Calculated properties

Calculations on a neutral Re-site vacancy (V_Re) in La2 Li1 O6 Re1 [P21/c] (40-atom supercell, elemental reference states) with GGA-PBEsol yield a formation energy of 1.46 eV.
With PET-MAD-S 1.6 (machine-learned potential), we obtain for a neutral Al-site vacancy (V_Al) in Al2 Cu1 Rh3 [P4/mmm] (24-atom supercell, elemental reference states) a formation energy of 3.80 eV.
Calculations on a neutral Pt-site vacancy (V_Pt) (site 2 of 7) in Pt13 Rh3 [Amm2] (32-atom supercell, Rh-rich conditions) with r2SCAN-L (remark: doubtful: it includes the strain energy of another functional's geometry) yield a formation energy of 0.60 eV.
With AM05, we obtain for a neutral Cs-site vacancy (V_Cs) (16-fold site) in As1 Cs2 Li4 Sb1 [Pmm2] (32-atom supercell, elemental reference states) (remark: doubtful: it includes the strain energy of another functional's geometry) a formation energy of 1.43 eV.
With r2SCAN meta-GGA, we obtain for a neutral Be vacancy (site 1 of 2) in Mg2BeCdS4 [R3m] (64-atom cell, from the pure elements) a formation energy of 4.02 eV.
With HSE06 hybrid DFT, we obtain for a neutral C interstitial in Ag12Zn3Ga [P4/mmm] (32-atom cell, from the pure elements) (remark: doubtful: it includes the strain energy of another functional's geometry) a formation energy of 3.59 eV.
Calculations on a neutral Sc-site vacancy (V_Sc) in As2 Sc1 Y2 [P4/mbm] (30-atom supercell, elemental reference states) with GGA-PBEsol yield a formation energy of 2.03 eV.
With vdW-DF2, we obtain for a neutral native N interstitial (N_i) in Al3 In2 N8 Sc3 [P2/m] (32-atom supercell, elemental reference states) (remark: doubtful: it includes the strain energy of another functional's geometry) a formation energy of 4.35 eV.
With GGA-PBEsol, we obtain for neutral interstitial N (N_i) in Mg2 Sn1 Ti1 [P4/mmm] (32-atom supercell, elemental reference states) a formation energy of -2.37 eV.
With r2SCAN+D3(BJ), we obtain for a neutral P-on-Al antisite (site 3 of 3) in Ga5Al3P2As6 [Pm] (32-atom cell, from the pure elements) (remark: doubtful: it includes the strain energy of another functional's geometry) a formation energy of 3.13 eV.
With BEEF-vdW, we obtain for a neutral Se interstitial in Y6GeP2Se3 [P-1] (36-atom cell, from the pure elements) (remark: doubtful: it includes the strain energy of another functional's geometry) a formation energy of 2.54 eV.
Calculations on neutral interstitial H (H_i) in Nb1 S4 W1 [P1] (36-atom supercell, elemental reference states) with r2SCAN meta-GGA (remark: doubtful: it includes the strain energy of another functional's geometry) yield a formation energy of -0.09 eV.